Calculated properties

amorphous Ga-Zn oxide (Ga:Zn = 2:1), O atom (bonded to 2 Ga and 1 Zn; 2.72 Å from the defect) at interstitial H (charge +1; as a hydroxyl; nearest metals Ga at 2.4 Å, Zn at 2.4 Å, Ga at 2.6 Å, Ga at 3.1 Å and Ga at 3.3 Å)
functional: r2SCAN meta-GGA
remark: such values missed their lab check; a learned potential made the glass
quadrupole coupling C_Q of ¹⁷O: 5.35 MHz
field-gradient asymmetry η: 0.45

amorphous In-Ga-Zn oxide (In:Ga:Zn = 1:4:1), O atom (bonded to 3 Ga; 3.43 Å from the defect) at an O vacancy (charge 0; the missing O was bonded to 2 Ga and 1 Zn; nearest metals Ga at 1.5 Å, Ga at 1.6 Å, Zn at 2.7 Å, Ga at 3.0 Å and Ga at 3.5 Å)
functional: LAK on r²SCAN geometries
remark: such values missed their lab check; a learned potential made the glass
quadrupole coupling C_Q of ¹⁷O: 5.76 MHz

a-InGaO (In:Ga = 1:2), O atom (bonded to 1 In and 1 Ga at 1.81 to 2.07 Å), defect-free, quenched sample 4
functional: r²SCAN with semicore states
remark: such values missed their lab check; a learned potential made the glass
quadrupole coupling C_Q of ¹⁷O: -5.85 MHz

a-InZnO (In:Zn = 1:2), O atom (neighbours Zn at 2.00 Å (which has 3 O), Zn at 2.02 Å (4 O), In at 2.11 Å (4 O), In at 2.31 Å (6 O); 2.66 Å from the defect) at an O vacancy (charge 0; the missing O was bonded to 2 In and 2 Zn; nearest metals In at 1.8 Å, Zn at 1.8 Å, Zn at 2.5 Å, In at 2.7 Å and Zn at 3.1 Å)
functional: r2SCAN meta-GGA
remark: such values missed their lab check; a learned potential made the glass
quadrupole coupling C_Q of ¹⁷O: -1.70 MHz
field-gradient asymmetry η: 0.32

a-GaZnO (Ga:Zn = 1:2), O atom (bonded to 1 Ga and 2 Zn at 1.82 to 1.93 Å), defect-free, quenched sample 6
functional: LAK on r²SCAN geometries
remark: such values missed their lab check; a learned potential made the glass; the sign means little, as η is near 1
quadrupole coupling C_Q of ¹⁷O: 4.33 MHz

a-InGaO (In:Ga = 1:5), O atom (bonded to 3 Ga; 3.81 Å from the defect) at interstitial H (charge +1; as a hydroxyl; nearest metals Ga at 2.5 Å, Ga at 2.6 Å, In at 2.8 Å, Ga at 2.8 Å and Ga at 2.8 Å)
functional: r2SCAN meta-GGA
remark: such values missed their lab check; a learned potential made the glass; includes a lasting rearrangement of the glass
quadrupole coupling C_Q of ¹⁷O: 5.05 MHz
field-gradient asymmetry η: 0.51

amorphous In-Ga-Zn oxide (In:Ga:Zn = 10:1:1), O atom (bonded to 4 In; 3.97 Å from the defect) at interstitial H (charge -1; as H on metal; nearest metals In at 1.8 Å, Zn at 2.2 Å, In at 2.8 Å, In at 3.2 Å and In at 3.2 Å)
functional: HSE06 on r²SCAN geometries
remark: such values missed their lab check; a learned potential made the glass; usually not the lowest form at this charge; includes a lasting rearrangement of the glass
quadrupole coupling C_Q of ¹⁷O: -2.36 MHz

a-GaZnO (Ga:Zn = 5:1), O atom (bonded to 3 Ga and 1 Zn; to 2 Ga and 1 Zn without the defect; 3.37 Å from the defect) at interstitial H (charge +1; as a hydroxyl; nearest metals Ga at 2.3 Å, Ga at 2.8 Å, Ga at 2.9 Å, Zn at 2.9 Å and Ga at 3.1 Å)
functional: LAK on r²SCAN geometries
remark: such values missed their lab check; a learned potential made the glass
quadrupole coupling C_Q of ¹⁷O: -2.89 MHz

amorphous indium gallium zinc oxide with an atomic ratio of In:Ga:Zn = 3:1:1, O atom (bonded to 2 In, 1 Ga and 1 Zn; 2.55 Å from the defect) at an O vacancy holding one H (charge +1; as H on metal; the missing O was bonded to 2 In, 1 Ga and 1 Zn; nearest metals Ga at 1.7 Å, In at 2.2 Å, In at 2.3 Å, Zn at 2.7 Å and Ga at 3.2 Å)
functional: HSE06 on r²SCAN geometries
remark: such values missed their lab check; a learned potential made the glass; includes a lasting rearrangement of the glass
quadrupole coupling C_Q of ¹⁷O: 3.28 MHz

a-InGaO (In:Ga = 2:1), O atom (bonded to 2 In and 1 Ga at 1.82 to 2.12 Å), defect-free, quenched sample 3
functional: LAK on r²SCAN geometries
remark: such values missed their lab check; a learned potential made the glass
quadrupole coupling C_Q of ¹⁷O: 5.35 MHz

a-GaZnO (Ga:Zn = 1:1), O atom (bonded to 1 Ga and 3 Zn; 2.82 Å from the defect) at an O vacancy (charge 0; the missing O was bonded to 2 Ga and 1 Zn; nearest metals Zn at 1.5 Å, Ga at 1.6 Å, Ga at 2.5 Å, Zn at 3.0 Å and Ga at 3.3 Å)
functional: r2SCAN meta-GGA
remark: such values missed their lab check; a learned potential made the glass; the sign means little, as η is near 1
quadrupole coupling C_Q of ¹⁷O: -1.31 MHz
field-gradient asymmetry η: 0.98

amorphous In-Ga-Zn oxide (In:Ga:Zn = 3:2:1), O atom (bonded to 2 In and 1 Ga; 2.79 Å from the defect) at an O vacancy holding one H (charge -1; as H on metal; the missing O was bonded to 2 In and 1 Ga; nearest metals Ga at 1.9 Å, In at 2.3 Å, In at 2.3 Å, In at 3.3 Å and In at 3.5 Å)
functional: HSE06 on r²SCAN geometries
remark: such values missed their lab check; a learned potential made the glass; it may ionize in a larger cell; metals trap two of the electrons, and in HSE06 such forms are almost never as stable as charge +1
quadrupole coupling C_Q of ¹⁷O: 4.94 MHz